Simulation summary

DFT (r2SCAN) run on zinc blende GaAs, (Zn_Ga–As_Ga) defect complex, defect charge of -1 finished: Bader charge of As (one atom 1.4 Å from the defect's centre) = -0.53 e, Bader charge of As (one atom 2.0 Å from the defect's centre) = 0.21 e, Bader charge of As (mean over 2 atoms 3.2 Å from the defect's centre, the lower in value of 2 sorts there) = -0.67 e, Bader charge of As (mean over 2 atoms 3.2 Å from the defect's centre, the higher in value of 2 sorts there) = -0.57 e, Bader charge of Ga (mean over 2 atoms 3.5 Å from the defect's centre) = 0.66 e, Bader charge of As (one atom 4.3 Å from the defect's centre) = -0.67 e
DFT (r2SCAN) run on zinc-blende AlAs in F-43m, Te on As's site next to a vacancy of Al, charge -2, atom: As with 3 Al at 2.40 to 2.41 Å, 2.3 Å from the defect finished: Bader charge of As (ground state) = -1.81 e, change in the Bader charge of As (from the perfect crystal) = 0.18 e